Within r²SCAN, Ba₂PbHfO₆ (space group Fm-3m, #225) is found to have a net spin moment of 0.0 μ_B/atom.